Calculated properties

GGA-PBEsol predicts that PbSi5Ge5C (#8) has a density of 4.839 g/cm³, a mean distance to the nearest neighbour of 2.260 Å, a lattice constant a of 12.77 Å, a lattice constant b of 3.899 Å, a lattice constant c of 11.00 Å and a β of the conventional cell of 115.1 °.